Simulation summary

Calculations on wurtzite GaN with Sc on 33.3% of the cation sites, with the dopants filling adjacent basal planes in turn (stress-free, Ga32Sc16N48 cell, single domain) with DFT (LDA) (remark: not checked against measurements) yield an elastic stiffness coefficient c11 (Voigt notation) of 296 GPa, an elastic stiffness coefficient c12 (Voigt notation) of 128 GPa, an elastic stiffness coefficient c13 (Voigt notation) of 120 GPa, an elastic stiffness coefficient c33 (Voigt notation) of 291 GPa and an elastic stiffness coefficient c44 (Voigt notation) of 56 GPa.